Task: estimate the G0W0@ωB97X-D3(BJ)//ωB97X-D3(BJ) result for gaseous InPhCl2 (name: dichloro(phenyl)indium) (remark: not checked against measurements).
Answer: binding energy of occupied level 20, counted from the highest, with levels of like energy grouped 25.4 eV, binding energy of occupied level 21, counted from the highest, with levels of like energy grouped 25.5 eV, binding energy of occupied level 22, counted from the highest, with levels of like energy grouped 25.8 eV, binding energy of occupied level 23, counted from the highest, with levels of like energy grouped 25.8 eV and binding energy of occupied level 24, counted from the highest, with levels of like energy grouped 26.8 eV